Simulation summary

When the ScNi4Ge(110) surface (space group Cmmm) is calculated with RPBE (remark: on the ScNi side of (110), nearest to Ni), the dissociative adsorption barrier of gas-phase N2 (RPBE) is 0.21 eV, the dissociation barrier of adsorbed N2 (RPBE) is 1.54 eV, the RPBE transition-state energy for N2 dissociation is 0.21 eV and the RPBE energy of N2 fragments coadsorbed on neighboring sites is -1.45 eV. When BiCu2SbS4 (space group Pmn2_1) (scheme: MBD-FI, parts: layers) is calculated with HSE06 without dispersion (on r2SCAN+D4's structures), the exfoliation energy per unit area from dispersion-uncorrected HSE06 is 31.8 meV/Å². We ran r2SCAN on the (10-1) surface of SrSbO3 (space group P21/c) (remark: perhaps lowered by a distortion) and found that its surface energy σ is 0.5 J/m². We ran r2SCAN on Na3Bi2O6 (space group P2/c) and found that its average volume per atom is 15 Å³/atom. We ran HSE06 on Li2HgZnGa2S6 (space group C2) and found that its average volume per atom is 21 Å³/atom. When the NaTbS2(100) surface (space group Fd-3m) is calculated with r2SCAN (remark: 4f levels left out), the VBM depth below vacuum is 5.4 eV. We ran r2SCAN on ZnUO4 (zinc monouranate) (space group P2_1/c) and found that its calculated bandgap is 1.9 eV. We ran r2SCAN+rVV10 on Ca3LaCu3O6Cl2 (space group I4mm) and found that its formation enthalpy is -2.3 eV per atom. We ran r2SCAN+rVV10 on LiDyO2 (space group R-3m) and found that its splitting between the lowest and next conduction bands at the conduction band minimum is 3.46 eV, its minimum energy spacing between the highest and second-highest valence bands near the band edge is 0.11 eV, its hole effective mass in the lightest direction is 1.43 m_e, its hole effective mass in the heaviest direction is 2.69 m_e, its splitting between the spin-up and spin-down valence band maxima is 0.00 eV and its energy separation to the next band at the valence band maximum is 0.38 eV. When the (010) surface of CsYMgSe3 (space group Cmcm) is calculated with r2SCAN+rVV10 (remark: about 0.3 eV less on a face of like energy), the semi-local DFT ionization potential (IP) is 3.66 eV and the semilocal EA is 0.85 eV. We ran r2SCAN on ScPtP (space group F-43m) and found that its average volume per atom is 18 Å³/atom. When the ZrAgZn(11-20) surface (space group P6_3/mmc) (slab: large) is calculated with RPBE, the hydrogen adsorption energy calculated with the RPBE functional is -0.71 eV, the CO adsorption energy using the revised PBE functional of Hammer, Hansen and Nørskov is -1.64 eV and the E_ads(H) − E_ads(CO) (RPBE) is 0.94 eV.